Simulation summary

[DFT-r2SCAN] Ge1 Li2 O5 V1 in P4/nmm, substitutional Sn impurity at the Ge site (Sn_{Ge}), substitution level 1/4: net spin magnetic moment per cell = 4 μB, highest spin magnetic moment among all atomic sites = 0.776 μB
[DFT-HSE06] P1 Sc1 Se1 Zr1 in R3m, (11-20)-oriented surface, 7.3 Å thick (remark: doubtful: it includes the strain energy of another functional's geometry): surface energy = 1.35 J m-2
[DFT-PBEsol] C1 Cr1 Mo1 Si2 Y2 in Cm, (010)-oriented surface, 5.6 Å thick: electronic density of states near the Fermi level (within about 0.2 eV) = 0.658 states/eV per atom, spin polarisation in the vicinity of the Fermi level = -3.13 %, highest spin magnetic moment among all atomic sites = 0.761 μB
[HSE06+D3(BJ)] S2 Sb1 in C2/m, substitutional Te impurity at the Sb site (Te_{Sb}) (site 2 of 2), substitution level 1/12: energy of substitution = 2.03 eV
[r2SCAN+D3(BJ)-ATM] Au2Cu3InSn6 intermetallic in Cm, neutral Sn vacancy (V_{Sn}) (next to 4 Cu), 36-atom simulation cell, with respect to the elemental phases (remark: doubtful): defect formation enthalpy ΔH_f = 0.34 eV
[DFT-r2SCAN] calcium silver copper nitride Ca4AgCuN2 in Amm2, (010)-oriented surface, 8.8 Å thick: calculated band gap = 0.00 eV
[DFT-r2SCAN] PtAu3In2 intermetallic in C2/m, neutral In vacancy (V_{In}) (6-fold site), 36-atom simulation cell, with respect to the elemental phases (remark: doubtful: it includes the strain energy of another functional's geometry): defect formation enthalpy ΔH_f = 1.27 eV
[PET-OMAD-S (machine-learned potential)] palladium copper arsenide Pd7CuAs2 in I4/mmm: formation energy per atom = -0.26 eV per atom
[DFT (LDA)] thallium indium fluoride TlInF3 in C2/m, (010)-oriented surface, 6.5 Å thick: calculated band gap = 1.51 eV
[DFT-PBEsol] TaVPd2 intermetallic in P4mm: volume per atom = 15.0 Å³ per atom
[DFT-PBEsol] Fr2TlRhF6 in Fm-3m, (110) surface, 6.5 Å film: surface energy = 0.22 J m-2
[DFT-HSE06] C3 Si1 V4 in P63/mmc: electronic density of states near the Fermi level (within about 0.4 eV) = 0.452 states/eV per atom, modulus of rigidity (Hill average) = 161.5 GPa, Young's modulus (Voigt–Reuss–Hill average) = 405.1 GPa, C11 = 468.2 GPa, C12 = 190.4 GPa, C13 = 180.3 GPa
[rMS-RPBEl] As1 In3 S3 in Cm: calculated smallest direct gap = 0.726 eV
[DFT-PBEsol] fergusonite gadolinium niobate, substitutional Au impurity at the Nb site (Au_{Nb}), substitution level 1/4: lattice parameter a = 6.942 Å, b-axis length = 10.92 Å, unit-cell parameter c = 5.077 Å, mean dopant–neighbour distance over the 4 closest atoms = 1.994 Å, change in average atomic volume = 0.129 %
[HSE03+SOC] TaPtZn2 intermetallic in P4mm, (110)-oriented surface, 8.0 Å thick: WF = 4.49 eV
[DFT-PBEsol] francium osmium fluoride FrOsF6 in R-3, neutral F vacancy (V_{F}), supercell of 24 atoms (remark: doubtful): highest spin magnetic moment among all atomic sites = 2.010 μB
[DFT-r2SCAN] Ta4Nb2C3 in P3m1: lattice parameter a = 3.118 Å, unit-cell parameter c = 14.87 Å
[DFT-PBEsol] cesium thallium oxide CsTlO2 in R-3m, neutral Cs vacancy (V_{Cs}), supercell of 28 atoms: net spin magnetic moment per cell = 0.999 μB, highest spin magnetic moment among all atomic sites = 0.071 μB
[DFT-HSE06] ordered Hg0.5Zn0.5Se in Cm, (010)-oriented surface, 6.2 Å thick: ionization potential (IP) = 6.03 eV
[PET-OMat-S (machine-learned potential)] CaAuInGa intermetallic in C2/m: volume per atom = 22.5 Å³ per atom
[revPBE0] SnSb2Te4 in R-3m: calculated largest energy gap near the Fermi level = 1.066 eV, calculated electronic gap between occupied and empty levels = 1.066 eV
[DFT-r2SCAN] Ge1 In1 O3 in P-31m, (10-10)-oriented surface, 18.5 Å thick: electron affinity χ = 4.05 eV
[PET-MAD-S 1.6 (machine-learned potential)] potassium magnesium cadmium arsenide KMg2Cd2As3 in R-3m: volume per atom = 25.4 Å³ per atom
[mBEEF] IrRh4 intermetallic, (110) surface slab, thickness ≈ 8 Å, indexed as {210} in the underlying cubic cell, Co substituted for the outermost Rh: magnetization M = 0.46 μB per atom